We ran rVV10 on SnZnSeTe (space group Pm) and found that its mass density is 5.382 g/cm3, its mean NN distance is 2.782 Å, its unit cell dimension a is 4.410 Å, its unit-cell parameter b is 4.393 Å, its unit-cell parameter c is 12.46 Å and its β angle of the conventional unit cell is 92.61 °.
When CaHfO3 (space group Pm-3m) (on the lattice of SrHfO3) is calculated with DFT (PBE), the mean NN distance is 2.241 Å and the ⟨d_NN⟩ (Ca site, 12-fold coordination) is 2.926 Å.